First-principles data

[r2SCAN] ScZr (C2/m): N(EF) = 1.20 per eV per atom